Calculated properties

Q: What does RPBE//rev-vdW-DF2 give for CH3CH2OH* → CH3CHOH* + H* on Ru(0001) with 1.3 1,5-cyclooctadiene molecules per nm² preadsorbed (1.59 nm² cell, cod: 1,5-cyclooctadiene) (remark: it binds differently on the clean surface; the clean surface's cell may differ in width)?
A: The ETS(covered) − ETS(clean), both relative to the gas phase is 0.31 eV.

Task: estimate the HSE06 ΔSCF on r2SCAN+rVV10 geometries result for a surface O atom (bonded to 2 Hf, and to Si of the adsorbate; 1.3 Å below the adsorbate-free surface's top heavy atom) beside intact adsorbed SiMeCl3 on amorphous HfO2 with 6.7 OH groups/nm² (adsorbate coverage of 0.84 per nm²) (remark: its lab check passed, but had no case like this; one small patch, and a learned potential made the glass; at best metastable, as a reacted form is lower; a bond of the surface opens).
Answer: O 1s binding energy (referenced to the vacuum level of the adsorbate-free surface, calibrated to one measured line) 535.88 eV and O 1s core-level shift with respect to the substrate line 1.53 eV

Task: estimate the r2SCAN+rVV10//rev-vdW-DF2 result for the surface reaction AlBrCl* → AlBr* + Cl* on aluminum-terminated D023-ZrAl3(110) (remark: this method puts whole depositions too far uphill).
Answer: ΔE of reaction with adsorbates at infinite separation 0.04 eV

Task: estimate the r2SCAN+rVV10 result for a top Al atom (originally bonded to 3 F and 3 O) carrying 1 en (en = ethylenediamine) on fluorinated α-Al2O3(0001) with 10.2 F/nm² (reconstructed surface, 1.37 nm² cell) (remark: a state may be metastable; the surface has many rebuilt forms, and lower ones may exist).
Answer: atomic charge of Al from Bader analysis 2.60 e, net Bader charge of all ligands 0.09 e, outward displacement of the Al atom 0.06 Å, shortest surface bond of the Al atom 1.79 Å and number of surface bonds retained by the Al atom 5

Q: What does r2SCAN+rVV10 on r2SCAN geometries give for the recoil ejection of Mg from the surface of bare MgO(100) (kick 25° from the outward normal at a random open azimuth to the Mg atom, which has 5 Mg-O bonds to the surface and lies 0.04 Å below the highest atom, 1.41 nm² cell at 0 K) (remark: not checked against measurements)?
A: The unrelaxed binding energy of Mg (cost of removal as a neutral atom, all atoms fixed) is 11.31 eV.

Task: estimate the r2SCAN result for O diffusion along the Σ11 (113)[1-10] symmetric tilt grain boundary in bcc Mo (remark: this method missed its lab check; the path in the bulk is nearly flat, and its top is unsure).
Answer: activation energy in the easiest direction minus the bulk value 0.64 eV and Qgb,min − Q_bulk + E_seg -1.85 eV

Task: estimate the r2SCAN ΔSCF on r2SCAN+rVV10 geometries result for a Si atom (in Cl4H3N2Si2; bonded to N, Cl and Si, and to N of the surface) of the adsorbed product of the step N-Si(SiCl3)Cl2* + N2H4 → N-Si(SiCl3)Cl(NHNH2)* + HCl (earlier: Si2Cl6 binds at N-H and loses Cl as HCl; SiCl3 = trichlorosilyl) on Si3N4(0001) (β phase, NH2: 6.0 nm⁻², NH: 6.0 nm⁻²) (adsorbate coverage of 0.67 per nm²) (remark: its lab check passed, but had no case like this; the product may have lower forms).
Answer: Si 2p3/2 binding energy (referenced to the vacuum level of the adsorbate-free surface, calibrated to one measured line) 105.99 eV, Si 2p3/2 core-level shift with respect to the substrate line 1.32 eV, Si 2p3/2 XPS shift due to initial-state effects, measured from the substrate's own peak 1.24 eV and screening component of the substrate-referenced silicon 2p3/2 binding-energy shift 0.08 eV

Task: estimate the r2SCAN-D4/SMD//B3LYP-D4 with 12 explicit outer waters result for the aqueous reaction [Sb(OH)6]⁻ + C3H4O4 → [Sb(C3H2O4)(OH)4]⁻ + 2 H2O (ligand, in any protonation state: malonate) (remark: not checked against measurements, and ωB97M-V/SMD's mean absolute error on binding constants is 2.5 log units).
Answer: log10 equilibrium constant (25 °C) 4.2

Task: estimate the r2SCAN result for migration of the Na interstitial in tetragonal Ti2N (space group P4_2/mnm) (remark: not checked against measurements).
Answer: Em along [001] 0.07 eV, migration barrier in all three dimensions 2.30 eV and transition-state solution energy of Na, highest saddle, vs. elemental bulk Na 6.23 eV

Task: estimate the r2SCAN with half a core hole result for an O atom (neighbours Ga at 1.87 Å (which has 4 O), Zn at 2.01 Å (4 O), Zn at 2.06 Å (4 O), In at 2.15 Å (5 O)) in amorphous In-Ga-Zn oxide (In:Ga:Zn = 1:3:6) (defect-free, quenched sample 8, 1 eV broadening, energy scale calibrated to ZnO's measured peak) (remark: such values missed their lab check; a learned potential made the glass).
Answer: photon energy at which the O K-edge absorption cross section first reaches 0.25 Mb 532.63 eV, E_centroid (O K-edge XAS, 528–548 eV) 539.06 eV, energy position of peak 1 of 3 in the O K-edge X-ray absorption near-edge structure 535.3 eV, O K-edge XAS peak position (peak 2 of 3) 539.3 eV and O K-edge photoabsorption peak location (no. 3 of 3) 545.3 eV

Q: What does LAK on r2SCAN geometries give for an In atom (bonded to 5 O; 3.00 Å from the defect) at an O vacancy holding two H (charge 0; as two H on metals; the missing O was bonded to 2 In and 1 Zn; nearest metals Zn at 2.0 Å, In at 2.1 Å, Zn at 2.9 Å, In at 3.1 Å and Zn at 3.4 Å) in a-InGaZnO (In:Ga:Zn = 2:1:2) (remark: such values missed their lab check, which had only other elements; a learned potential made the glass; includes a lasting rearrangement of the glass)?
A: The indium-115 quadrupolar coupling C_Q is 379 MHz.

Task: estimate the LAK on r2SCAN geometries result for an O atom (bonded to 1 In, 1 Ga and 2 Zn; to 1 In, 1 Ga and 1 Zn without the defect; 3.51 Å from the defect) at an O vacancy (charge +2; the missing O was bonded to 4 In; nearest metals In at 2.2 Å, In at 2.4 Å, In at 2.5 Å, In at 2.8 Å and Zn at 3.3 Å) in a-InGaZnO (In:Ga:Zn = 3:1:1) (remark: such values missed their lab check; a learned potential made the glass; includes a lasting rearrangement of the glass).
Answer: ¹⁷O C_Q 3.64 MHz

Q: What does harmonic transition-state theory on rev-vdW-DF2 give for the reaction Si(CH3)(N(C(CH3)(NCH3))(CH3))* → SiN(C(CH3)(NCH3))(CH3)* + CH3* on Ni(111) (remark: this method missed its lab check on barriers)?
A: The decadic logarithm of the forward rate coefficient in s⁻¹ at 200 °C is 1.3, the decadic logarithm of the forward rate coefficient in s⁻¹ at 300 °C is 3.3, the decadic logarithm of the forward rate coefficient in s⁻¹ at 400 °C is 4.8 and the log10 of the reverse rate constant in s⁻¹ at 300 °C, per site at unit coverages is 5.9.

Q: What does r2SCAN give for chlorine incorporated in place of oxygen in an amorphous oxide of In, Ga and Zn in the atomic ratio 4:1:1 (remark: a learned potential made the glass; not checked against measurements; the sites that gave a value needn't be typical)?
A: The standard deviation over sites of the reaction energy for filling the O vacancy from ½Cl2 (charge +2 when empty, +1 when filled, Fermi level at the CBM) is 0.61 eV.

Task: estimate the PBEsol on r2SCAN+rVV10 geometries result for an isolated slab of 4 cation layers cleaved from bulk brookite TiO2 parallel to (210) (orientation given for a 9.2 × 5.4 × 5.1 Å bulk cell, each surface carrying 7 adsorbed H2O per 73 Å²) (remark: not checked against measurements; these methods wrongly put other TiO2 phases below rutile).
Answer: relative energy (bulk P42/mnm rutile plus free H2O at 0 K taken as zero) -236.2 meV per cation and bulk energy of the corresponding polymorph with respect to rutile (P42/mnm) -41.9 meV per cation

Task: estimate the PBE0-D3(BJ) on r2SCAN+rVV10 geometries result for one HCl molecule in non-crystalline GeS2 (remark: not checked against measurements; a learned potential made the glass; for the intact gas, which may also react with the glass; may be too low, as a cell with no path isn't counted; in some cells the top is approximate, as no saddle converged).
Answer: median permeation barrier over 4 cells (highest point on the lowest-barrier path through the glass, relative to the free gas) 0.21 eV and median diffusion barrier over 4 cells (highest point on the lowest-barrier path through the glass, relative to the lowest-energy site) 0.64 eV

Task: estimate the ωB97M-V/SMD//B3LYP-D4 result for Ge(OH)F2-OSiH3 in an aqueous medium (dash indicates the target bond, before onset of attack).
Answer: Ge-O WBO (bond to leaving group) 0.81, IAO charge on the central Ge atom 1.94 e, net atomic charge of the leaving O from IAO population analysis -0.97 e, HOMO level -11.454 eV and E_LUMO (possibly a diffuse state) 0.320 eV

Task: estimate the harmonic transition-state theory on rev-vdW-DF2 result for the reaction Cu(iPr-amd)* → Cu* + iPr-amd* on Al-terminated θ-CuAl2(001) precovered with 2.7 CH3CH(CH2)CH3 per nm² (1.83 nm² cell, iPr-amd: N,N'-diisopropylacetamidinate) (remark: this method missed its lab check on clean surfaces' barriers; the surface itself rearranges; counts from the reactant's rearranged layer; the search may have missed a lower arrangement of the layer; may be too fast, as any rise to the separated fragments isn't counted).
Answer: log10 of the reactive sticking probability at 300 °C, assuming no blocking by the layer 0.0

Q: What does DD-RSH-CAM give for the point defect Fe_i in galena (PbS) (remark: this charge state isn't settled)?
A: The dNN(Fe–S) at q = +2 is 2.41 Å.

Q: What does HSE06 ΔSCF give for an O atom (bonded to 3 Si at 1.77 to 1.89 Å; 2.3 Å from the defect's centre; 1.9 Å into the amorphous SiO2 from the Si0.75Ge0.25/SiO2 interface at the channel's upper face) at a Si dangling bond (backed by one Ge, one O and one Si) with added S (charge +1; at the Si0.75Ge0.25/SiO2 interface at the channel's upper face) in a stack of Si0.75Ge0.25(001) channel strained to Si with HfO2/SiO2 as gate dielectric (remark: atoms' shifts narrowly missed their lab check; one small model of the interface; the alloy is an ordered stand-in; the defect has rebonded away from its first site)?
A: The shift in the oxygen 1s binding energy from its average in the interior of the amorphous SiO2 on the channel's upper face in the structure without the defect is 1.63 eV.

Q: What does harmonic transition-state theory on optB88-vdW//rev-vdW-DF2 give for Si3H8(ads) → SiH3SiHSiH3(ads) + H(ads) on Si-terminated TaSi2(10-12), CH3O-precovered at 7.9 nm⁻² (simulation cell of 1.53 nm² in the surface plane) (remark: the same calculation in rev-vdW-DF2 missed its lab check on clean surfaces' barriers; the layer has a lower arrangement that the search missed; the surface itself rearranges; counts from the reactant's rearranged layer; the top may be too high, as its layer is in a higher form than the reactant's; the search may have missed a lower arrangement of the layer; may include a further rebuilding of the surface; getting through the layer probably has a higher barrier; only an estimate, as no saddle converged; further bonds break past the saddle)?
A: The log10 of the reactive sticking probability at 300 °C, assuming no blocking by the layer is -17.2.

Q: What does r2SCAN+rVV10 give for wurtzite AlN with Mg on 16.7% of the cation sites and Ti on 16.7% of the cation sites ((0001) film at -1% biaxial strain, one quasi-random Al32Mg8Ti8N48 cell, lowest unconstrained path found for polarization reversal in 48 formula units)?
A: The volume per cation at the transition state is 21.91 Å^3, the (c/a)_TS is 1.613 and the calculated bandgap (at the transition state) is 1.84 eV.

Q: What does LDA give for wurtzite BeO containing 41.7 at.% zinc relative to total cations (zero stress, single Be28Zn20O48 SQS, homogeneous polarization switching via the nonpolar h-BN-like phase)?
A: The spontaneous polarization Ps (half the switched charge along c) is 108.9 μC/cm2.

Q: What does r2SCAN give for a Ga atom (bonded to 4 O; 3.97 Å from the defect) at an O vacancy holding one H (charge +1; as H on metal; the missing O was bonded to 1 Ga and 3 Zn; nearest metals Ga at 1.8 Å, Zn at 2.0 Å, Zn at 2.5 Å, Zn at 2.7 Å and Ga at 3.2 Å) in non-crystalline Ga-Zn oxide of metal composition Ga:Zn = 1:5 (remark: such values missed their lab check; a learned potential made the glass)?
A: The C_Q(⁷¹Ga) is -15.6 MHz and the asymmetry parameter η of the electric field gradient tensor is 0.24.